Ti$_{2}$PbCaO$_{6}$ (Pmm2, no. 25), neutral missing O atom (site 4 of 4), 30-atom host supercell, chemical potentials taken from the elemental phases by PBEsol => defect formation energy 4.94 eV
SnSi3C4 (P-43m), neutral Si vacancy, 32-atom cell, from the pure elements by PBEsol => defect formation energy 7.58 eV
Zr4WC5 (R-3m), neutral C vacancy (site 1 of 3), 30-atom cell, from the pure elements by PBE => defect formation energy 0.82 eV
GaNaSe$_{2}$ (I4/mcm, no. 140), neutral missing Ga atom, 32-atom host supercell, chemical potentials taken from the elemental phases by r2SCAN => defect formation energy 4.65 eV
LaIrSi3 (I4mm), neutral La interstitial, 25-atom cell, from the pure elements by vdW-DF-cx (remark: doubtful: it includes the strain energy of another functional's geometry) => defect formation energy 6.44 eV
AlBN2 (R3m), neutral N vacancy (next to 1 B), 28-atom cell, from the pure elements by r2SCAN (remark: doubtful) => defect formation energy 4.91 eV
RhCu3Al8 (C2), neutral Al vacancy (site 4 of 4), 36-atom cell, from the pure elements by WC (remark: doubtful: it includes the strain energy of another functional's geometry) => defect formation energy 2.01 eV
Cd₃SSeTe (P3m1), neutral Se-site vacancy, -1.5% biaxial epitaxial strain on (0001) (ordered-phase indexing), 24-atom simulation cell, elemental phases as reference by PET-OMat-S+D3(BJ) (machine-learned potential) => defect formation energy 2.53 eV